molybdenum vanadium carbide MoVC2 (Pmma), +0.5% biaxial strain in the (010) plane by GGA-PBE => atomic volume 10.0 Å³ per atom
ordered W0.5Mo0.5SSe (Pm), -1% biaxial strain in the (001) plane by rev-vdW-DF2 (remark: doubtful: it includes the strain energy of another functional's geometry) => elastic strain energy 8.941 meV/atom
niobium vanadium molybdenum oxide NbV2MoO6 (R3) by optB86b-vdW (remark: doubtful: it includes the strain energy of another functional's geometry) => formation energy from the elements -2.31 eV per atom
barium indium oxide Ba3In2O6 (I4/mmm), -1.6% biaxial strain in the (100) plane by DFT-LDA => conduction-band effective mass 0.30 mₑ